With r2SCAN meta-GGA, we obtain for an O atom (bonded to 1 In, 1 Ga and 1 Zn; 3.35 Å from the defect) at interstitial H (charge -1; as H on metal; nearest metals Zn at 1.7 Å, Zn at 1.8 Å, Zn at 2.9 Å, In at 3.0 Å and Ga at 3.6 Å) in low-density amorphous InGaZnO$_4$ (5.24 g/cm³) (remark: such values missed their lab check; a learned potential made the glass; usually not the lowest form at this charge; includes a lasting rearrangement of the glass) a C_Q (e²qQ/h) of ¹⁷O of 5.03 MHz and an EFG asymmetry parameter η of 0.71.